First-principles data

Calculations on Fm-3m Al(110) on Pm-3m TlBr(110) with r2SCAN+rVV10 (remark: this method failed a lab check: work of separation) yield a work of separation per unit area of 0.639 J/m2.

Calculations on MgIn2GeN4 [I-42m] with an estimate of the branch point (r2SCAN) yield a charge neutrality level (CNL) measured from the top of the valence band of 1.70 eV.

With r2SCAN+rVV10, we obtain for BaMg<sub>2</sub>Bi<sub>2</sub>(10-11) [P-3m1] with a BaSe(100) [Fm-3m] overlayer a work of separation per unit area of 0.706 J/m2, a shortest interatomic distance across the interface of 2.67 angstrom and a dipole-induced potential shift at the interface of -0.820 eV.

Calculations on the Pm(0001) [P6<sub>3</sub>/mmc]/MgAl<sub>2</sub>Se<sub>4</sub>(0001) [R-3m] interface with r2SCAN+rVV10 with HSE06 band edges (remark: this method failed a lab check: a barrier's change between two metals on one substrate; 4f levels left out) yield a φ<sub>Bn</sub> of 0.0760 eV and a φ<sub>Bp</sub> of 1.88 eV.